DFT results

MACE-MPA-0+D3(BJ) (machine-learned potential) gives Bi substituting for Al in AgAlTe2 (space group I-42d) (1 in 8) a substitution energy of 1.56 eV.